First-principles data

Rb4Zn6Ga4SnSb12 in I-43m was studied in DFT (r2SCAN), where its mass density equals 5.58 g/cm³, its E_hull (compound itself excluded from the hull) equals -2 meV/atom and its cohesive energy (E_coh) equals 2.43 eV atom⁻¹.
Nb2Zn3Al3 in Pmmm, No. 47 was studied in DFT (PBEsol), where its mass density equals 6.42 g/cm³, its E_hull (compound itself excluded from the hull) equals 28 meV/atom and its DOS at the Fermi level equals 0.29 per eV per atom.
GaGeSe in P63mc was studied in r²SCAN+D4, where its mass density equals 5.07 g/cm³ and its E_hull (compound itself excluded from the hull) equals 8 meV/atom.
Within r²SCAN+rVV10, Ba2ErCl7 in P21/c is found to have a mass density of 4.20 g/cm³ and an E_hull (compound itself excluded from the hull) of -11 meV/atom.
Within DFT (r2SCAN), Bi2Se2S in Pnma, No. 62 is found to have a mass density of 7.19 g/cm³, an E_hull (compound itself excluded from the hull) of 16 meV/atom and a cohesive energy (E_coh) of 2.93 eV atom⁻¹.
Within DFT (PBEsol), SrPd2Sn in R-3m is found to have a mass density of 7.45 g/cm³, an E_hull (compound itself excluded from the hull) of 14 meV/atom and a DOS at the Fermi level of 0.51 per eV per atom.
Within DFT (r2SCAN), Tm11S14 in Cm, No. 8 is found to have a mass density of 6.85 g/cm³, an E_hull (compound itself excluded from the hull) of 27 meV/atom and a DOS at the Fermi level of 0.26 per eV per atom.
Within r²SCAN+rVV10, HfRhBi in P6_3mc, No. 186 is found to have a mass density of 12.78 g/cm³, an E_hull (compound itself excluded from the hull) of 351 meV/atom, a cohesive energy (E_coh) of 5.41 eV atom⁻¹ and a DOS at the Fermi level of 0.56 per eV per atom.